Simulation summary

Pb₅S₂Se₃ [R3̄m, no. 166], +1% [112̄0] uniaxial strain; PET-OMat-S (machine-learned potential); volume: 28.9 A^3/atom